{"compound": "calcite-type InBO3", "system": "temperature: 300", "method": "Boltzmann equation in the hybrid HSE06", "orientationally averaged κph at T = 300 K from the BTE with HSE06 force constants [W m⁻¹ K⁻¹]": 15.99, "lattice contribution to the thermal conductivity at 300 K, minimized over direction (Boltzmann equation, HSE06 hybrid functional) [W m⁻¹ K⁻¹]": 15.95, "κL,max/κL,min at 300 K (HSE06, BTE)": 1.01, "HSE06 mean relative line width of the phonon modes at 300 K from the Peierls-Boltzmann equation [%]": 1.11, "HSE06 BTE fraction of phonon thermal conductivity arising from intermode tunneling at 300 K [%]": 1.75}